Calculated properties

LaLuO3 (I4/mcm) / DFT-PBE / density: 8.077 g/cm³ / mean distance to the nearest neighbour: 2.238 Å / lattice constant a: 5.932 Å / lattice constant c: 8.457 Å / mean distance from the Lu site to its 6 nearest neighbours: 2.185 Å
Ba3HfTi2O9 (Amm2), -1.2% uniaxial strain along [001] / DFT-PBEsol (remark: doubtful) / hole mass (harmonic mean over directions): 1.291 m_e
In2Al4N5Sb (P3m1, no. 156), +2% (0001) biaxial strain / rev-vdW-DF2 / volume: 15.1 Å³/atom
Cr5Te8 (P-3m1, no. 164), pressure: 2 GPa / DFT-HSE06 / largest spin moment on one atom: 3.453 μB